DFT results

wurtzite GaN (space group P63mc), Li on Ga's site next to S on N's site, charge 0, spin 1/2, about Cs symmetry, nucleus: Ga with 4 N at 1.94 to 1.96 Å, 3.51 Å from the atom with the most spin, mean of 2 alike | r²SCAN on HSE06 geometries (remark: the isotropic part lacks core polarization; in a test radical the isotropic part was over 25% off the all-electron value) | isotropic ⁶⁹Ga hyperfine coupling a -7.11 MHz | axial ⁶⁹Ga hyperfine coupling b (A∥ = a + 2b) 0.38 MHz